Compound; Case; Theory; Remark; Stable charge across the gap of β-Ga2O3 [e]
Al on Ga's site near the interface of amorphous Al2O3 on β-Ga2O3(-201); 2.3 Å into the β-Ga2O3 from interface 1; TASK; "one site in one model; shallow levels aren't counted"; 0.00